DFT results

formula, case, functional, remark, electric quadrupole coupling constant C_Q of the O-17 nucleus [MHz], asymmetry ηQ of the quadrupole coupling tensor
amorphous InGaZnO4 (cooled at 3 K/ps), "O atom (bonded to 2 Ga and 1 Zn at 1.80 to 2.00 Å), defect-free, quenched sample 1", DFT-r2SCAN, such values missed their lab check; a learned potential made the glass, 4.76, 0.62